Calculated properties

- TS of the silylation ZrCl₄(g) + SiHCl₃(g) → Zr(SiCl₃)Cl₃(g) + HCl(g), singlet path: ωB97X-D3(BJ) imaginary frequency magnitude 432 1/cm, Zr–Cl distance for the extra bond between the two reactants 2.77 Å, bond order (Mayer) of the additional Zr···Cl bonding interaction between the reactants 0.35, Hirshfeld group charge Q of the atoms originating from the first reactant -0.07 e
- hydrolysis of the Si–N linkage of the SiF₂-NH moiety in a ring-shaped silicon nitride model cluster, SiF₂NH(SiH₂NH)₂, in water with H₃O⁺ acting as the acid, 3 further explicit waters, etchant at 1 mol/L, associative path: ωB97M-V/SMD//B3LYP-D4 (remark: this method missed its lab check; in ωB97M-V/SMD it lies below a neighboring minimum, so is no barrier from that side) Gibbs free energy change from the isolated reactants to the second transition state (hydrogen transfer) at 25 °C 46.2 kJ/mol, ΔG(isolated reactants → H-transfer TS4) at 25 °C 25.1 kJ/mol, Gibbs energy of the sixth transition state relative to the separated reactants (2 H transfers, 25 °C) -0.8 kJ/mol
- LaAlO₃ with the perovskite structure, (110) film at +2% biaxial strain, space group C2/c: HSE06 on r²SCAN+rVV10 geometries (remark: not checked against measurements) calculated energy band gap 5.10 eV
- gas-phase dissociation RhH(chd) → Rh(chd) + H, chd: 1,3-cyclohexadiene: r²SCAN-D4//ωB97X-D3(BJ) (remark: not checked against measurements) bond dissociation energy (BDE) at 0 K 3.10 eV
- pristine iridium (111) substrate, surface Ir atom (bonded to 9 Ir, and to N and Ti of the adsorbate; 0.2 Å above the adsorbate-free surface's top heavy atom) beside intact adsorbed Ti(NMe2)4, coverage 0.98 per nm²: r²SCAN ΔSCF on r²SCAN+rVV10 geometries (remark: its lab check passed, but had no case like this) Ir 4f7/2 XPS peak position on a Fermi-referenced binding-energy scale calibrated with one measured line 60.67 eV, EB(Ir 4f7/2) − EB(substrate Ir 4f7/2) -0.13 eV, Ir 4f7/2 initial-state shift vs. the substrate line -0.27 eV, Ir 4f7/2 core-level shift from the substrate line (final-state part only) 0.14 eV
- [Ni(HPO₄)(H₂O)₅](aq), octahedral, triplet, ligand bound by 1 phosphoryl O, protonated at phosphoryl O; ligand, in any protonation state: phosphate: B3LYP-D4/C-PCM with no outer waters length of the O–H bond to the most positive H atom 0.971 Å, ZPVE 397.7 kJ/mol, CN of Ni 6
- a-InGaZnO₄ obtained at a quenching rate of 270 K ps⁻¹, O atom (of a hydroxyl; neighbours Ga at 1.95 Å (which has 4 O), In at 2.29 Å (6 O); H at 0.974 Å; 0.97 Å from the defect) at interstitial H (charge -1; as a hydroxyl; nearest metals Ga at 2.4 Å, In at 2.5 Å, Zn at 2.6 Å, In at 2.7 Å and Zn at 2.7 Å): DFT (r2SCAN) (remark: not checked against measurements; a learned potential made the glass; it may ionize in a larger cell; metals trap two of the electrons, and in HSE06 such forms are almost never as stable as charge +1; includes a lasting rearrangement of the glass; without the cell's charged background, about 0.2 eV higher per unit of positive charge; with the core hole its sign may differ) initial-state O 1s core-level binding energy shift relative to the O average in the defect-free film 1.11 eV, O 1s BE shift (initial state only, same atom, defective minus pristine) 1.39 eV
- Ru(0001), with a quarter layer of O in hcp hollows (2×2), Cl atom (bonded to 3 Ru of the surface; one of 2 alike) of reacted Si(nPr)Cl3 (split into C3H7ClSi (on O and Ru) and 2 × Cl (on Ru)), coverage 0.99 per nm²: RPBE ΔSCF on r²SCAN+rVV10 geometries (remark: its lab check passed, but had no case like this; other products may be lower) Cl 2p3/2 XPS peak position on a Fermi-referenced binding-energy scale calibrated with one measured line 198.55 eV
- unimolecular decomposition of ReO₃Br(g) to ReO₂Br(g) and O(g): r²SCAN-D4//ωB97X-D3(BJ) (remark: not checked against measurements) bond dissociation energy (BDE) at 0 K 6.42 eV
- dissociative attachment process e + CoH₂Cl → H⁻ + CoHCl in the gas phase: ωB97M-V//ωB97X-D3(BJ) (remark: not checked against measurements; unsure, as CCSD(T) disagrees; a ground state's spin is unsure; a species has a lower, rearranged form) thermochemical threshold Eth(0 K) -0.07 eV
- P42/nmc tetragonal Hf₀.₅Zr₀.₅O₂:(Nb,N), Nb on 6.25% of cation sites, N on 3.12% of anion sites, stress-free, one quasi-random Hf15Zr15Nb2O62N2 cell: HSE06 on r²SCAN+rVV10 geometries (remark: not checked against measurements) highest occupied level relative to that of the polar Pca2_1 phase, aligned at the anions -0.10 eV, CBM position referenced to the CBM of the polar Pca21 phase, using anion alignment 0.15 eV
- the reaction Rh(CH3)(PF3)2* → Rh(PF3)2* + CH3* on Rh(111): RPBE//rev-vdW-DF2 (remark: DFT didn't follow the whole path) reaction barrier measured from the adsorbed reactant 0.33 eV